Calculated properties

LiScSe2 in R-3m was studied in r2SCAN+rVV10, where its shear modulus equals 34.7 GPa and its Young's modulus (Y) equals 85 GPa.
Within r²SCAN, TaNb2C2 in R-3m is found to have a shear modulus of 147 GPa and a Young's modulus (Y) of 373 GPa.
Within r²SCAN, Cr5B3 in I4/mcm is found to have a shear modulus of 216 GPa and a Young's modulus (Y) of 526 GPa.
HfNb6Mo2 in C2/m was studied in r²SCAN, where its shear modulus equals 38 GPa and its Young's modulus (Y) equals 107 GPa.